First-principles data

With vdW-DF2, we obtain for Mo(NtBu)2(NMe2)2 adsorbed on W(110), with half a layer of O in threefold hollows (2×1) (coverage 0.59 × 10¹⁴ cm⁻², molecular state) (remark: not checked against measurements) an E_slab+ads − E_slab − E_ads,free of -1.16 eV.

Calculations on SiHMe3 adsorbed on Ru(0001), with a quarter layer of O in hcp hollows (2×2) (coverage 0.99 × 10¹⁴ cm⁻², molecular state) with vdW-DF2 (remark: not checked against measurements; at best metastable, as a reacted form is lower in r2SCAN+rVV10) yield an E_slab+ads − E_slab − E_ads,free of -0.95 eV.

Calculations on acetic acid adsorbed on β-Si3N4(0001) with 6.0 NH2 and 6.0 NH per nm² (coverage 0.67 × 10¹⁴ cm⁻², molecular state) with HSE06-D3//r²SCAN+rVV10 (remark: not checked against measurements) yield an E_slab+ads − E_slab − E_ads,free of -0.74 eV.

With RPBE-D3//r²SCAN+rVV10, we obtain for trisilylamine adsorbed on bare α-quartz SiO2(0001), closed by siloxane bridges (coverage 0.70 × 10¹⁴ cm⁻², molecular state) (remark: not checked against measurements) an E_slab+ads − E_slab − E_ads,free of -0.45 eV.

Calculations on CH3OH/Mo(321) with rev-vdW-DF2 (remark: this method missed its lab check) yield a chemisorption or physisorption energy (negative if bound) of -1.04 eV and an E_form (ref. CH4(g), H2O(g), H2(g)) of 0.14 eV.

Calculations on SiH4 on the Ni/Si-terminated (111) surface of NiSi with rev-vdW-DF2 (remark: this method missed its lab check) yield a chemisorption or physisorption energy (negative if bound) of -0.27 eV.

Calculations on (CH3)3SiCl adsorbed on the clean NiAl(110) surface (coverage 1.08 × 10¹⁴ cm⁻², molecular state) with vdW-DF2 (remark: the same calculation in r2SCAN+rVV10 missed its lab check) yield an E_slab+ads − E_slab − E_ads,free of -0.38 eV.

Calculations on adsorbed atomic O on clean monoclinic HfO2(-111) (adsorbate loading of 0.76 per nm²) with HSE06-D3//r²SCAN+rVV10 (remark: not checked against measurements) yield an E_slab+ads − E_slab − E_ads,free of -2.49 eV and an adsorption energy per half O2 molecule consumed, free O2 as reference of 0.23 eV.

Calculations on SiMe3Cl adsorbed on GaN(0001), with OH on three in four of the top Ga atoms and H2O on the rest (coverage 0.95 × 10¹⁴ cm⁻², molecular state) with RPBE-D3//r²SCAN+rVV10 (remark: not checked against measurements; the slab has an unscreened polarization field; the surface is metastable, as it has a lower form; at best metastable, as a reacted form is lower in r2SCAN+rVV10) yield an E_slab+ads − E_slab − E_ads,free of -0.41 eV.

With RPBE-D3//r²SCAN+rVV10, we obtain for HCHO adsorbed on the hydroxylated anatase TiO2 (001) surface (4.7 terminal OH nm⁻²) (coverage 0.78 × 10¹⁴ cm⁻², molecular state) (remark: not checked against measurements; the real surface's reconstruction is left out; at best metastable, as a reacted form is lower in r2SCAN+rVV10) an E_slab+ads − E_slab − E_ads,free of -0.49 eV.

Calculations on CH2CCO/Rh(111) with rev-vdW-DF2 (remark: this method missed its lab check) yield a chemisorption or physisorption energy (negative if bound) of -3.11 eV and an E_form (ref. CH4(g), H2O(g), H2(g)) of 3.46 eV.

Calculations on Cu(acac)2 adsorbed on hydroxylated α-Al2O3(0001), with 15.3 bridging OH per nm² (coverage 0.73 per nm², intact) with rev-vdW-DF2//r²SCAN+rVV10 (remark: not checked against measurements) yield an E_slab+ads − E_slab − E_ads,free of -1.70 eV.

Calculations on AlBr2I on the Al-terminated (110) surface of Al3Ta with optB88-vdW//rev-vdW-DF2 (remark: the same calculation in rev-vdW-DF2 missed its lab check) yield a chemisorption or physisorption energy (negative if bound) of -2.48 eV and a formation energy referenced to solid Al and gas-phase HBr, HI and H2 of -5.63 eV.

With RPBE-D3//r²SCAN+rVV10, we obtain for AlMe2Cl adsorbed on bare GaP(110) (coverage 0.80 per nm², intact) (remark: the same calculation in r2SCAN+rVV10 missed its lab check; counts from the monomer, though the vapour can be largely dimers) an E_slab+ads − E_slab − E_ads,free of -1.49 eV.

With rev-vdW-DF2, we obtain for C2H4 on unpassivated RuAl(110) (coverage 1.00 × 10¹⁴ cm⁻², molecular state) (remark: the same calculation in r2SCAN+rVV10 missed its lab check) an E_slab+ads − E_slab − E_ads,free of -1.38 eV.

With ωB97M-V//r²SCAN+rVV10, we obtain for Zr(NMe2)4 adsorbed on bare β-Ga2O3(010) (coverage 0.73 × 10¹⁴ cm⁻², molecular state) (remark: not checked against measurements; partly dissociated, with a bond stretched by over 18%; the surface is metastable, as it has a lower form; a bond of the surface opens) an E_slab+ads − E_slab − E_ads,free of -5.99 eV.